Computed values

SiI₂(ads) → SiI(ads) + I(ads) on NiSi(010) (Ni/Si termination, b < a < c)
functional: RPBE//rev-vdW-DF2
energy barrier for the surface reaction from the adsorbed initial state: 0.19 eV
ETS relative to the gas-phase reactant: -1.88 eV

reaction CoCp(CO)2* → Co(cyclo[CCHCHCHCH])(CO)2* + H* on Si-terminated CoSi2(111) precovered with 1.3 Co(Cp) per nm², slab area 1.49 × 10⁻¹⁴ cm² per cell
functional: rev-vdW-DF2
remark: this method missed its lab check on clean surfaces' barriers; an adsorbed state may be short-lived
energy barrier for the surface reaction from the adsorbed initial state: 0.74 eV

SiCl_ads → Cl_ads + Si_ads on the (0001) surface of ruthenium
functional: r2SCAN+rVV10//rev-vdW-DF2
remark: the same calculation in rev-vdW-DF2 missed its lab check
energy barrier for the surface reaction from the adsorbed initial state: 0.49 eV

the reaction SiH* → H* + Si* on Rh(211) precovered with 20.6 Si per nm², 1.07 nm² cell
functional: optB88-vdW//rev-vdW-DF2
remark: the same calculation in rev-vdW-DF2 missed its lab check on clean surfaces' barriers; the surface itself rearranges; the layer rearranges into a lower form than its reference; the layer has a lower arrangement that the search missed; the barrier may be too high, as the path starts above the reactants' lowest state; counts from the reactant's rearranged layer; the top may be too high, as its layer is in a higher form than the reactant's; a lower path, on which other bonds change too, may exist
energy barrier for the surface reaction from the adsorbed initial state: 1.24 eV

the reaction CF2O* → CFO* + F* on Ir(211)
functional: RPBE//rev-vdW-DF2
energy barrier for the surface reaction from the adsorbed initial state: 0.38 eV
ETS relative to the gas-phase reactant: -0.05 eV

elementary step CH₃NH* → CH₃* + NH* on Si-terminated PtSi(011) (b < a < c setting)
functional: rev-vdW-DF2
remark: this method missed its lab check
energy barrier for the surface reaction from the adsorbed initial state: 2.72 eV

the reaction MoF* → Mo* + F* on Si-terminated tetragonal MoSi2(112)
functional: rev-vdW-DF2
remark: this method missed its lab check
energy barrier for the surface reaction from the adsorbed initial state: 0.64 eV

*Al(C₂H₅)Cl₂ → *Al(C₂H₅)Cl + *Cl on Al₃Ti(110) (Al-terminated)
functional: rev-vdW-DF2
remark: this method missed its lab check
energy barrier for the surface reaction from the adsorbed initial state: 0.21 eV
ETS relative to the gas-phase reactant: -1.62 eV

reaction BOCH(CH2N(CH3)2)(CH3)* → dmap* + B* on Cu(111), dmap: 1-dimethylamino-2-propoxide
functional: optB88-vdW//rev-vdW-DF2
remark: the same calculation in rev-vdW-DF2 missed its lab check
energy barrier for the surface reaction from the adsorbed initial state: 2.76 eV

reaction AlH(Me-amd)* → Al(Me-amd)* + H* on Al-terminated θ-CuAl2(001), Me-amd: N,N'-dimethylacetamidinate
functional: r2SCAN+rVV10//rev-vdW-DF2
remark: the same calculation in rev-vdW-DF2 missed its lab check
energy barrier for the surface reaction from the adsorbed initial state: 0.71 eV

the reaction cyclo[C(CH2CH3)CH2CH2CH2CH]* → cyclo[C(CH2CH3)CH2CH2CHCH]* + H* on Al-terminated RuAl(100)
functional: r2SCAN+rVV10//rev-vdW-DF2
remark: the same calculation in rev-vdW-DF2 missed its lab check
energy barrier for the surface reaction from the adsorbed initial state: 0.96 eV
ETS relative to the gas-phase reactant: 0.16 eV

the reaction MoO2Br2* → MoO2Br* + Br* on Mo(110) precovered with 10.7 O per nm², 1.12 nm² cell
functional: RPBE//rev-vdW-DF2
remark: the layer rearranges into a higher form than its reference, and a lower one may exist; it may split as it lands; the layer has a lower arrangement that the search missed; the barrier may be too high, as the path starts above the reactants' lowest state
energy barrier for the surface reaction from the adsorbed initial state: 0.67 eV

splitting of surface-bound MoBr into adsorbed molybdenum and bromine atoms on Si-terminated Mo₃Si(110)
functional: optB88-vdW//rev-vdW-DF2
remark: the same calculation in rev-vdW-DF2 missed its lab check; the top lies below the separated reactants or products
energy barrier for the surface reaction from the adsorbed initial state: 0.86 eV

Mo(NH₂)I₃(ad) → Mo(NH)I₃(ad) + H(ad) on β-Mo₂N(001) (Mo/N-terminated)
functional: r2SCAN+rVV10//rev-vdW-DF2
remark: the same calculation in rev-vdW-DF2 missed its lab check; the program warned about an electronic state; close to its periodic image, so may depend on the cell's size; may include the slab's own magnetism
energy barrier for the surface reaction from the adsorbed initial state: 1.47 eV

bond scission in SiCl₃CH₃* yielding SiCl₂CH₃* + Cl* on Si-terminated HfSi(210) (axes chosen so that b < c < a)
functional: rev-vdW-DF2
remark: this method missed its lab check
energy barrier for the surface reaction from the adsorbed initial state: 0.32 eV
ETS relative to the gas-phase reactant: -0.39 eV

the reaction chd* → cyclo[CH2CHCHCHCHCH]* + H* on Si-terminated tetragonal WSi2(112), chd: 1,3-cyclohexadiene
functional: rev-vdW-DF2
remark: this method missed its lab check
energy barrier for the surface reaction from the adsorbed initial state: 1.41 eV
ETS relative to the gas-phase reactant: -0.72 eV

the reaction CH* → C* + H* on Si-terminated NiSi2(111)
functional: optB88-vdW//rev-vdW-DF2
remark: the same calculation in rev-vdW-DF2 missed its lab check
energy barrier for the surface reaction from the adsorbed initial state: 1.70 eV

CpH(ads) → Cp(ads) + H(ads) on Si-terminated TaSi₂(10-12)
functional: r2SCAN+rVV10//rev-vdW-DF2
remark: the same calculation in rev-vdW-DF2 missed its lab check; a much lower path may exist
energy barrier for the surface reaction from the adsorbed initial state: 1.18 eV
ETS relative to the gas-phase reactant: -0.34 eV

CH₃F(ads) → CH₃(ads) + F(ads) on TiN(100) with mixed N/Ti termination
functional: r2SCAN+rVV10//rev-vdW-DF2
remark: the same calculation in rev-vdW-DF2 missed its lab check
energy barrier for the surface reaction from the adsorbed initial state: 0.62 eV
ETS relative to the gas-phase reactant: 0.13 eV

BH₂OC(CH₃)(CHC(CH₃)(O))* → acac* + BH₂* on Co(0001), acac: acetylacetonate
functional: RPBE//rev-vdW-DF2
remark: the reactant is unbound in this method, so this means little
energy barrier for the surface reaction from the adsorbed initial state: 0.76 eV

elementary step *SiHCl₃ → *SiHCl₂ + *Cl on the Si/Ti-terminated (131) facet of TiSi₂ (C54 structure, a < b < c)
functional: optB88-vdW//rev-vdW-DF2
remark: the same calculation in rev-vdW-DF2 missed its lab check
energy barrier for the surface reaction from the adsorbed initial state: 0.20 eV
ETS relative to the gas-phase reactant: -0.83 eV

CH₃C(ads) → CH₂C(ads) + H(ads) on CoAl(110) with mixed Al/Co termination
functional: optB88-vdW//rev-vdW-DF2
remark: the same calculation in rev-vdW-DF2 missed its lab check
energy barrier for the surface reaction from the adsorbed initial state: 0.75 eV

reaction ScCpCl* → ScCl* + (Cp)* on Sc/Si-terminated ScSi(010) (axes c < a < b)
functional: r2SCAN+rVV10//rev-vdW-DF2
remark: the same calculation in rev-vdW-DF2 missed its lab check; the program warned about an electronic state; a much lower path may exist
energy barrier for the surface reaction from the adsorbed initial state: 1.61 eV

SiH₃CH₂CHCH₂* dissociation to SiH₂CH₂CHCH₂* + H* on Si-terminated RhSi(011), a MnP-type structure indexed with b < a < c
functional: r2SCAN+rVV10//rev-vdW-DF2
remark: the same calculation in rev-vdW-DF2 missed its lab check; it probably has a faster way to split; the saddle is mainly another motion than the bond's breaking
energy barrier for the surface reaction from the adsorbed initial state: 0.12 eV
ETS relative to the gas-phase reactant: -1.06 eV